Computed values

According to r²SCAN, Pd3Sn2Se2 in R-3m, No. 166 has a mean Bader charge (Pd) of -0.19 e, a mean Bader charge (Sn) of 0.76 e and a mean Bader charge (Se) of -0.48 e.
At the r²SCAN level, Y2Ru2Ga in Immm, No. 71 shows an elastic constant (C44) of 19.1 GPa, an elastic constant (C55) of 49.5 GPa and an elastic constant (C66) of 46.5 GPa.